{"compound": "N replacing O near the interface of an amorphous Al2O3 layer on amorphous InGaZnO4", "system": "site with 1 Ga, 2 In and 1 Zn neighbors in amorphous InGaZnO4, 2.7 Å away from interface 2", "method": "DFT (r2SCAN)", "remark": "one site in one model; one charge is only metastable; the glass itself may hold the carrier; the defect moves or rebonds away from this site; a nearby site is lower; a lower state of another sort isn't counted; includes a wider rearrangement of the stack; not converged with the cell's size; an unsure charge correction; the same calculation in HSE06 missed its lab check", "E_t − E_v (+4/+3), a-InGaZnO4 [eV]": 1.76}
{"compound": "V_O + N near the interface of a-SiO2 on a-InGaZnO4 (model 2)", "system": "0.5 Å into the a-InGaZnO4 from interface 2", "method": "TASK", "remark": "one site in one model; one charge is only metastable; the glass itself may hold the carrier; includes a wider rearrangement of the stack; an unsure charge correction; the same calculation in HSE06 missed its lab check", "E_t − E_v (+5/+4), a-InGaZnO4 [eV]": -0.35}
{"compound": "Al_Ga-F complex near the a-HfO2/a-InGaZnO4 interface", "system": "2.9 Å into the a-InGaZnO4 from interface 1", "method": "TASK", "remark": "one site in one model; a metastable level in HSE06; its depth differs with its charge; the same calculation in HSE06 missed its lab check", "E_t − E_v (0/-1), a-InGaZnO4 [eV]": 0.35}